DFT results

An O atom (bonded to 2 In and 1 Ga; 3.77 Å from the defect) at an O vacancy (charge +2; the missing O was bonded to 2 In, 1 Ga and 1 Zn; nearest metals Ga at 1.7 Å, Zn at 2.1 Å, In at 2.4 Å, In at 2.5 Å and In at 3.5 Å) in amorphous mixed oxide of indium, gallium and zinc in the atomic proportions 2:3:1 was studied in LAK on r2SCAN geometries (remark: such values missed their lab check; a learned potential made the glass; includes a lasting rearrangement of the glass), where its C_Q (e²qQ/h) of ¹⁷O equals 4.86 MHz.
Within r2SCAN+rVV10, the reaction ZrCp(NMe2)3 → C11H22N3Zr* + H* (by C-H scission; ZrCp(NMe2)3 = (cyclopentadienyl)tris(dimethylamido)zirconium) at a full inhibitor layer of aniline (bound by aniline → C6H6N* + ½ H2; 2.0 per nm²), less one molecule per cell, on clean W(110) (lateral cell area: 1.48 nm²) is found to have an interatomic distance between the reacting carbon and hydrogen atoms at the transition state of 1.39 Å, an interatomic distance between the reacting hydrogen and tungsten atoms at the transition state of 1.82 Å and an interatomic distance between the reacting carbon and tungsten atoms at the transition state of 2.41 Å.
the aqueous cleavage of the Si-O bond of SiF3-OSO2OH (a cluster model of SiO2 in sulfuric acid) by OH⁻ (extra explicit waters: 3, etchant: 1 M, mechanism: associative) was studied in LC-ωPBE-D3(BJ)/SMD//B3LYP-D4 (remark: this method missed its lab check), where its activation free energy at 25 °C (largest rise from the reactants or any earlier minimum) equals 25.0 kJ/mol and its common logarithm of the transition-state theory (TST) rate per bond per second in 1 molar etchant at 25 °C equals 8.4.
Co(cyclo[CCHCHCHCH])(CO)2 adsorbed on Co/Si-terminated CoSi2(110) was studied in rev-vdW-DF2, where its d_C–O of the adsorbed species equals 1.18 Å.
The N_O defect in InGaZnO4 (IGZO) in P2/m, monoclinic (ordered-cation model, ground-state structure for each q) was studied in HSE06 (remark: not checked against measurements), where its relaxation volume ΔV_rel of the 0 charge state equals 2.5 Å3.
An ordered monolayer of the amine C10H6F17N (R-NH2 → RNH2*, R = 1H,1H,2H,2H-perfluorodecyl) on bare (-111)-oriented monoclinic HfO2 surface (2.29 × 10¹⁴ molecules/cm², 1 per cell) was studied in BEEF-vdW on rev-vdW-DF2 geometries (remark: not checked against measurements), where its ΔE_rxn per molecule (vs uncoated surface + gas, negative if favourable) equals -1.87 eV.
Within harmonic transition-state theory on optB88-vdW//rev-vdW-DF2, the surface step BH3* + Cl* → BH2* + HCl* on the (111) face of rhodium (remark: the same calculation in rev-vdW-DF2 missed its lab check on barriers; probably too high; only an estimate, as no saddle converged) is found to have a log10(kf/s⁻¹) at 200 °C, per site at unit coverages of -0.2, a log10(kf/s⁻¹) at 300 °C, per site at unit coverages of 2.6, a log10(kf/s⁻¹) at 400 °C, per site at unit coverages of 4.6 and a log10 of the reverse rate constant in s⁻¹ at 300 °C, per site at unit coverages of 11.3.
a neutral Mg atom interacting with a neutral Al atom in vacuum (lowest state identified, spin-unrestricted SCF) was studied in scalar-relativistic r2SCAN, where its difference between the numbers of majority- and minority-spin electrons at 0.35 Å equals 1, its difference between the numbers of majority- and minority-spin electrons at 0.4 Å equals 1, its difference between the numbers of majority- and minority-spin electrons at 0.45 Å equals 1, its difference between the numbers of majority- and minority-spin electrons at 0.5 Å equals 1, its difference between the numbers of majority- and minority-spin electrons at 0.6 Å equals 1 and its difference between the numbers of majority- and minority-spin electrons at 0.7 Å equals 3.